DFT results

Crystal & Case & Theory & Remark & Change in the vacuum level from the unmodified surface, with potentials aligned deep in the slab [eV] \\
\hline
originally bare a-Al2O3 slab with 0.9 S atoms/nm² substituted on O sites & lateral cell area of 1.11 nm² & rev-vdW-DF2//r2SCAN+rVV10 & one patch of a glass that a learned potential made & 0.19 \\
siloxane-bridged (0001) surface of α-quartz SiO2, initially bare, after substitution of 2 Cl for each of 7.0 O atoms per nm² & lateral cell area of 1.44 nm² & RPBE//r2SCAN+rVV10 & a rebuilt layer, which a real surface needn't reach & 0.14 \\
hydroxylated bixbyite Y2O3(111), with 3.1 bridging OH per nm², after adsorbing 0.5 HCl per nm² & 1.94 nm² cell & RPBE//r2SCAN+rVV10 & - & 0.30 \\
(11-20) face of 4H-SiC, initially bare, after adsorbing 7.5 HBr per square nanometre & lateral cell area of 1.07 nm² & r2SCAN+rVV10 & this method missed its lab check on level shifts & 0.35 \\
HCl/GeO2(110) (rutile, 1.9 molecules nm⁻² adsorbed on the clean surface) & lateral cell area of 1.07 nm² & r2SCAN+rVV10 & sensitive to the slab's thickness & -0.20 \\
N-covered Si(100) at 1.7 N atoms/nm², starting from the clean p(2×2) buckled-dimer surface & lateral cell area of 1.18 nm² & r2SCAN+rVV10 & a rebuilt layer, which a real surface needn't reach; this method missed its lab check on level shifts & -0.10 \\
AlN(10-10), with one NH2 on each top Al and one H on each top N, after replacing 4.3 NH2 per nm² by Br & 0.93 nm² cell & RPBE//r2SCAN+rVV10 & - & 0.75 \\
amorphous Si2N2O whose surface holds 1.7 NH2, 3.4 OH and 3.4 NH per nm², following adsorption of 6.8 HCl per nm² & lateral cell area of 1.18 nm² & r2SCAN+rVV10 & a rebuilt layer, which a real surface needn't reach; one patch of a glass that a learned potential made; the starting surface has a lower form & 1.32 \\
Ge(100)-(2×1) passivated with one H per dimer atom (two per dimer) at an adsorbed HCl coverage of 4.7 per nm² & lateral cell area of 1.28 nm² & rev-vdW-DF2//r2SCAN+rVV10 & a rebuilt layer, which a real surface needn't reach; r2SCAN+rVV10 missed its lab check on level shifts & 0.97 \\
initially bare Cu2O(111), after replacing 7.3 O per nm² by 2 Cl each & 1.24 nm² cell & r2SCAN+rVV10 & a rebuilt layer, which a real surface needn't reach & 1.31 \\
initially clean SrO-ended tetragonal SrTiO3(001) slab in which 7.4 O nm⁻² have each been replaced by 2 F & lateral cell area of 1.21 nm² & r2SCAN+rVV10 & a rebuilt layer, which a real surface needn't reach & 2.87 \\
reconstructed fluorinated monoclinic HfO2(-111) surface bearing F, after adsorption of 4.6 HF/nm² & lateral cell area of 1.31 nm² & RPBE//r2SCAN+rVV10 & a rebuilt layer, which a real surface needn't reach & -1.05 \\